Calculated properties

α-quartz SiO2 [P3221], Hf_Si–H_i, in its lowest form at each charge / DFT-HSE06 (remark: not checked against measurements) / charge-state +1 relaxation volume, Fermi level pinned to the valence band edge 19.8 Å³ / relaxation volume in charge state +1 with the Fermi level at the conduction band minimum 36.6 Å³ / ∂E^f/∂ε_biax, (001) plane, tensile ε > 0, q = +1, EF = VBM -71 meV/% / strain derivative of the defect formation energy for uniaxial stress along [100] (tensile strain positive), charge state +1, EF at the VBM, minimum over defect orientations -73 meV/% / max ∂E_form/∂ε for [100] uniaxial stress, tension positive, maximum taken over orientations, charge state q = +1, εF = VBM 11 meV/%
wurtzite BeO [P63mc], Zn_i defect, in the lowest form on its migration path / DFT-PBEsol (remark: not checked against measurements) / lowest eigenvalue of the elastic dipole tensor in charge state +2, with the Fermi level at the VBM (positive for lattice expansion) 16.1 eV / median eigenvalue of Pij for q = +2 and EF = Ev (positive = lattice expansion) 18.0 eV / P_max(q = +2, EF = E_VBM), largest eigenvalue of the elastic dipole tensor (positive = expansion) 31.2 eV
reaction Ru(chd)(CO)* → Ru(chd)* + CO* on Al/Ru-terminated RuAl(110), chd: 1,3-cyclohexadiene / harmonic transition-state theory on optB88-vdW//rev-vdW-DF2 (remark: the same calculation in rev-vdW-DF2 missed its lab check on barriers) / log₁₀ of the forward rate constant kf (s⁻¹) at 200 °C 10.3 / log₁₀ of the forward rate constant kf (s⁻¹) at 300 °C 10.9 / log₁₀ of the forward rate constant kf (s⁻¹) at 400 °C 11.3 / log10 of the reverse rate constant in s⁻¹ at 300 °C, per site at unit coverages 7.8
[TiO(C6H4O2)(OH)2]²⁻(aq) + C6H6O2(aq) ⇌ [Ti(C6H4O2)2(OH)2]²⁻(aq) + H2O, ligand, in any protonation state: catecholate / LC-ωPBE-D3(BJ)/SMD//B3LYP-D4 with no outer waters (remark: not checked against measurements, and ωB97M-V/SMD's mean absolute error on binding constants is 9.3 log units) / logarithmic equilibrium constant log K at 25 °C 8.3
theta-Al2O3, F_O–F_O, in its lowest form at each charge / DFT-HSE06 (remark: the supercell may bias an open shell's anisotropy; not checked against measurements) / lowest eigenvalue of the elastic dipole tensor in charge state -1, with the Fermi level at the VBM (positive for lattice expansion) 2.4 eV / median eigenvalue of Pij for q = -1 and EF = Ev (positive = lattice expansion) 9.9 eV / P_max(q = -1, EF = E_VBM), largest eigenvalue of the elastic dipole tensor (positive = expansion) 23.6 eV
amorphous gallium zinc oxide with an atomic Ga:Zn ratio of 1:5, Zn atom (bonded to 4 O at 1.90 to 2.07 Å) (the higher in coupling of 2 such), defect-free, quenched sample 5 / DFT-r2SCAN (remark: such values missed their lab check; a learned potential made the glass) / C_Q (e²qQ/h) of ⁶⁷Zn 26.0 MHz / quadrupolar asymmetry 0.34
MgF2(110), ligand transfer F* + AlCl3 → Cl* + AlFCl2, which hands Cl to a top Mg atom (originally bonded to 5 F), 1.58 nm² cell / r²SCAN+rVV10 (remark: not checked against measurements; the ligand ends on another atom) / ΔEr from the lowest-energy bound state found to the separated products 2.86 eV
clean GaP(110), reaction Ga(C2H5)3(g) → Ga(C2H5)2* + C2H5* (dissociative adsorption; Ga(C2H5)2 goes to the P atom and C2H5 to the Ga atom) at two bonded surface atoms (bare Ga and bare P), 1.25 nm² cell / r²SCAN+rVV10 / vibrational zero-point contribution to the adsorption energy ΔE_ads in the pre-reaction complex 0.00 eV / zero-point correction to the reaction energy from the separated reactants to the product 0.02 eV
hexagonal GaN, F_N–Mg_Ga, charge 0, spin 1/2, about C1 symmetry, nucleus: N with 4 Ga at 1.93 to 1.95 Å, 1.95 Å from the atom with the most spin / r²SCAN on HSE06 geometries (remark: this charge is never the stable one) / quadrupolar coupling constant CQ for nitrogen-14 -0.11 MHz / spin-up minus spin-down electron count in the atom's Voronoi cell 0.080 electrons
Al(CH3)2 on Al-precovered (17.1 nm⁻²), Al-terminated Al3Ti(110), 1.4 nm² cell / RPBE//rev-vdW-DF2 (remark: the same calculation in rev-vdW-DF2 missed its lab check on clean surfaces; an adsorbed state may be short-lived) / shift in adsorption energy vs. the clean surface (positive if weaker) 0.25 eV
Lu on W's site in free-standing monolayer 2H-WSe2 / DFT-HSE06 (remark: such values missed their lab check) / (+/0) CTL above the VBM -0.11 eV / (+/0) CTL below the CBM 2.19 eV / charge-state transition energy E(+1/0) on the absolute vacuum scale -5.58 eV / (0/-) CTL above the VBM 0.91 eV / (0/-) CTL below the CBM 1.17 eV / charge-state transition energy E(0/-1) on the absolute vacuum scale -4.56 eV
amorphous mixed oxide of indium, gallium and zinc in the atomic proportions 1:2:1, In atom (bonded to 4 O; to 5 O without the defect; 2.87 Å from the defect) at an O vacancy (charge 0; the missing O was bonded to 1 In, 1 Ga and 1 Zn; nearest metals Ga at 1.7 Å, Zn at 1.7 Å, In at 2.9 Å, Ga at 3.1 Å and Ga at 3.2 Å) / DFT-r2SCAN (remark: not checked against measurements; a learned potential made the glass; includes a lasting rearrangement of the glass; with the core hole its sign may differ) / ΔEB(In 1s, initial state) with respect to the pristine-film In average 0.95 eV / initial-state In 1s core-level binding energy shift relative to the same atom in the defect-free structure 0.30 eV
SiCl4 adsorbed on the mixed nickel/silicon-terminated (111) face of NiSi already carrying 7.8 nickel adatoms per square nanometer, 1.16 nm² cell / r²SCAN+rVV10//rev-vdW-DF2 (remark: the same calculation in rev-vdW-DF2 missed its lab check on clean surfaces) / adsorption energy E_ads (negative = bound) -1.12 eV
amorphous In-Ga oxide (In:Ga = 1:5), O atom (bonded to 3 Ga; 2.80 Å from the defect) at an O vacancy (charge +2; the missing O was bonded to 1 In and 2 Ga; nearest metals Ga at 2.2 Å, In at 2.3 Å, Ga at 2.7 Å, Ga at 2.9 Å and Ga at 3.3 Å) / DFT-r2SCAN (remark: such values missed their lab check; a learned potential made the glass) / ¹⁷O quadrupolar coupling constant C_Q 4.73 MHz / quadrupolar asymmetry 0.14
an Al vacancy near the interface of Si3N4 on the polar faces of Al0.25Ga0.75N, 3.9 Å into the Al0.25Ga0.75N from interface 2, the N face, (000-1), of Al0.25Ga0.75N against Si3N4, at a site bonded to 4 N / DFT-r2SCAN (remark: one site in one model; a nearby site is lower; a lower state of another sort isn't counted; the same calculation in HSE06 missed its lab check) / thermodynamic charge transition level ε(-1/-2) referenced to the Al0.25Ga0.75N valence band maximum 1.64 eV
Cl-decorated V_O near the interface between the (100) face of orthorhombic HfO2 and amorphous SiO2, 0.7 Å into the orthorhombic HfO2 from interface 1 / DFT-r2SCAN (remark: one site in one model; a metastable level in HSE06; the same calculation in HSE06 missed its lab check) / thermodynamic transition level (+1/0) with respect to the valence band maximum of orthorhombic HfO2 4.74 eV / thermodynamic transition level (0/-1) with respect to the valence band maximum of orthorhombic HfO2 4.65 eV